Computed values

formula & space group & system & theory & remark & result & lab value \\
\hline
Ru2IrO5 (ruthenium iridium oxide) & Pm, #6 & - & r2SCAN & the magnetic order is undecided & net spin moment 0.01 Bohr magnetons per atom & - \\
intermetallic V16Zn3Sn5 & P4/mmm, #123 & - & r2SCAN & - & net spin moment 0.00 Bohr magnetons per atom & - \\
Sr2AlIrS5 & P21/c & - & r2SCAN & - & volume per atom 24.1 Å³/atom & - \\
InMo3N5 (indium molybdenum nitride) & C2/m, #12 & - & r2SCAN & - & maximum local moment m_max 1.18 μB; saturation magnetization 0.00 T; spin polarization ratio at the Fermi energy (absolute value) 0.00 %; E(lowest non-FM order) − E(FM) -125 meV per magnetic atom & - \\
BiInNbTe5 (bismuth indium niobium telluride) & P1, #1 & - & r2SCAN+rVV10 & the magnetic order is undecided & net spin moment 0.01 Bohr magnetons per atom & - \\
Be4SnS4 (beryllium tin sulfide) & I4/m, #87 & - & r2SCAN+rVV10 & - & mass density 3.30 g/cc; E_compound − E_competing phases 485 meV atom⁻¹; atomisation energy per atom 4.09 eV/atom; DOS(E_F) 0.32 per eV per atom & - \\
LiTcO4 (lithium technetium oxide) & P21/c, #14 & - & r2SCAN & - & volume per atom 13.9 Å³/atom & - \\
Tl2TiO5 (thallium titanium oxide) & Pnma, #62 & - & r2SCAN+U+rVV10 & - & mass density 8.39 g/cc; E_compound − E_competing phases 80 meV atom⁻¹ & - \\
Cu5NbO4 (copper niobium oxide) & P1, #1 & - & r2SCAN & - & formation enthalpy -1.20 eV/atom & - \\
Ti2O3 (titanium oxide) & Immm, #71 & bands: r2scan, kelvin: 600 & r2SCAN+DMFT on the frontier bands at 600 K, paramagnetic & - & calculated paramagnetic-state energy gap from dynamical mean-field theory applied to the frontier bands 0.0 eV; long-lived local moment from DMFT on the frontier bands 0.40 μB & Ti2O3 (corundum, R-3c): band gap = 0.2 eV (approximate, semiconducting phase below 390 K) \\
TiPd3Si3 & C2/c & - & r2SCAN & - & volume per atom 14.6 Å³/atom & - \\
Si3BN5 & P-6, #174 & - & r2SCAN & - & volume per atom 9.6 Å³/atom & - \\